First-principles data

monoclinic O2Zr (space group P21/c), O-site C next to O-site N (C(O)–N(O)), charge 0, spin 1/2, on the O site with 4 Zr at a mean 2.21 Å and the O site with 3 Zr at a mean 2.09 Å, about C1 symmetry, nucleus: O with 3 Zr at 2.06 to 2.14 Å, 4.95 Å from the atom with the most spin
functional: HSE06
remark: this charge is never the stable one
l = 1 component of the spin population in the atom's PAW sphere: 0.007 electrons

ferroelectric orthorhombic HfO2, O-site F next to Hf-site La (F(O)–La(Hf)), charge +1, spin 1/2, on the O site with 3 Hf at a mean 2.10 Å, about C1 symmetry, nucleus: O with 1 O at 2.07 Å, 2 Hf at 2.09 to 2.10 Å and 1 La at 2.31 Å, with the most spin
functional: HSE06
remark: a lower, rearranged state exists; the electron may be partly the host's own
l = 1 component of the spin population in the atom's PAW sphere: 0.451 electrons

wurtzite AlN (space group P63mc), Mo on Al's site, charge +1, spin 1, about C3v symmetry, nucleus: N with 3 Al at 1.90 to 1.92 Å and 1 Mo at 1.96 Å, 1.96 Å from the atom with the most spin, mean of 3 alike
functional: HSE06
l = 1 component of the spin population in the atom's PAW sphere: 0.019 electrons

α-Al2O3 (space group R-3c), Al-site Ga next to the Al vacancy (Ga(Al)–V(Al)), charge -2, spin 1/2, about C1 symmetry, nucleus: O with 3 Al at 1.77 to 1.85 Å, 2.71 Å from the atom with the most spin
functional: HSE06
l = 1 component of the spin population in the atom's PAW sphere: 0.021 electrons

MgO, Mg-site Ti next to a H interstitial defect (Ti(Mg)–H(i)), charge 0, spin 1/2, about Cs symmetry, nucleus: O with 1 H at 2.01 Å, 5 Mg at 2.01 to 2.26 Å and 1 Ti at 2.15 Å, 2.15 Å from the atom with the most spin, mean of 2 alike
functional: HSE06
l = 1 component of the spin population in the atom's PAW sphere: 0.001 electrons

ordered Hf0.5Zr0.5O2 (space group Pc), Hf-site Co (Co(Hf)), polar orthorhombic phase, Hf and Zr in alternate (001) planes, charge -3, spin 1, about C1 symmetry, nucleus: O with 1 Hf at 1.98 Å, 1 Zr at 2.04 Å and 1 Co at 2.09 Å, 2.09 Å from the atom with the most spin
functional: HSE06
l = 1 component of the spin population in the atom's PAW sphere: 0.009 electrons